The (010) surface plane of Cd₂Cs₂OSe₂ in C2/m (slab thickness = 8.7 Å) was studied in HISS+SOC, where its electron affinity (EA) equals 2.26 eV.
Within AM05, a slab model of the (101) surface of Al₅Cu₂ (ca. 8 Å thick, outermost copper exchanged for cobalt) (remark: doubtful) is found to have a mean density of states in a window of roughly ±0.2 eV centred on EF of 0.594 states/eV per atom and a largest local spin magnetic moment μ_spin of 0.894 μB.
Within MS0, a 2D sheet of Ga₂SeS in P2/m (layer number N = 1) is found to have an IP of 6.16 eV.
Within PET-OMat-S (machine-learned potential), Al₃GaPSb₃ in R3m (remark: without LO-TO splitting) is found to have a maximum zone-center phonon frequency (no LO-TO splitting) of 412 cm⁻¹.